First-principles data

| compound | space group | system | method | result |
|---|---|---|---|---|
| AgNaIn2Te4 | I-42m, #121 | - | PET-OMat-S+D3(BJ) (machine-learned potential) | bulk modulus 32 GPa |
| Ti3Pd5 | P4/mmm, #123 | -1.2% axial strain in the [100] direction | SOGGA | density of states within about 0.2 eV of the Fermi level 0.668 states/eV per atom; energy relative to the unstrained cell 0.342 meV/atom; uniaxial stress, positive in tension -0.481 GPa |
| W2Ru5Pt | Amm2, #38 | - | HSE12 | volume 13.9 Å³/atom |
| KBa2O6Br | R-3, #148 | - | PBEsol | elastic constant C33 126.6 GPa; elastic constant C44 42.87 GPa; median energy of the optical transitions 8.596 eV; Poisson's ratio (Hill average) 0.366; longitudinal speed of sound in a polycrystal 4.479 km/s; transverse speed of sound in a polycrystal 2.060 km/s |
| Ca5Mg4Al | P4/mmm, #123 | - | HSE06 | volume 30.4 Å³/atom |
| RbYS2 | R-3m, #166 | - | PBEsol | lowest optical phonon at the zone centre (negative if imaginary) 78.07 cm⁻¹; mean electronic relative permittivity 5.021; long-wavelength refractive index (mean over directions) 2.241; birefringence (extraordinary less ordinary index) -0.247 |
| Zr4Ta2SiC4 | C2/m, #12 | P = 4 GPa | r²SCAN | longest distance from Si to its first shell of neighbours 2.513 Å; change in volume -2.097 % |
| HgMoO4 | I41/a | - | HSE06 | calculated band gap 2.90 eV |
| Tl2NbO3F | I4mm | -1% uniaxial strain along [100] | r²SCAN | volume 16.9 Å³/atom |
| MnFeCo2Ni4 | Pmm2, #25 | - | WC | magnetic moment 1.40 μB/atom |
| CaCuZn2Se4 | I-42m, #121 | - | PET-OMat-S (machine-learned potential) | lowest optical phonon at the zone centre (negative if imaginary) 45.64 cm⁻¹ |
| CoNiAgAl3 | I4/mmm, #139 | - | vdW-DF3-opt1 | volume 13.0 Å³/atom |
| NbW3Se7Te | P3m1, #156 | - | rVV10 | density of states within about 0.4 eV of the Fermi level 0.289 states/eV per atom |
| Y2InC | P63/mmc, #194 | - | HSE06 | volume 23.0 Å³/atom |
| InGaS3 | P61 | -2% biaxial strain in the (0001) plane | PET-OMAD-S (machine-learned potential) | volume 22.7 Å³/atom |
| C3H3P7S3 | P-1 | - | HSE06+D3(BJ) | calculated smallest direct gap 0.437 eV |